Calculated properties

At the DFT (PBEsol) level, boundary diffusion of W in hcp Ru along the (11-21)[1-100] symmetric tilt boundary (remark: the same calculation in r2SCAN missed its lab check) shows a migration barrier of the pair of substitutional W and a vacancy on Ru sites (along [1-100]) of 1.56 eV and a migration barrier of the pair of substitutional W and a vacancy on Ru sites (along [11-2-6]) of 1.56 eV.